SrGeN2 in #122 by r²SCAN => hole mass (harmonic mean over directions) 1.004 m_e, shear modulus (Hill average) 62.26 GPa, Young's modulus (Hill average) 159.4 GPa, elastic constant C11 277.1 GPa, elastic constant C12 73.07 GPa
RbK3SeSO6 in P3m1 by r²SCAN (remark: doubtful) => hole mass (harmonic mean over directions) 6.719 m_e